[HSE06 + one-dimensional multiphonon theory] 4H-silicon carbide in P6₃mc, No. 186, vanadium substitutional on silicon adjacent to a gallium substitutional on silicon, on the hexagonal site of Si and the quasi-cubic site of Si, net spin 1 μB at charge -1 and 2 μB at charge -2 (remark: the pair isn't bound at some charges; such values missed their lab check badly, and real capture can be far faster): direct multiphonon capture cross-section at 300 K (electron capture at charge -1) = 3.1e-18 cm², direct multiphonon capture cross-section at 150 K (electron capture at charge -1) = 8.9e-19 cm², direct multiphonon capture cross-section at 450 K (electron capture at charge -1) = 5.4e-18 cm², direct multiphonon capture coefficient at 300 K (electron capture at charge -1) = 6.1e-11 cm³/s, activation energy of the capture cross-section near 300 K (electron capture at charge -1) = 0.04 eV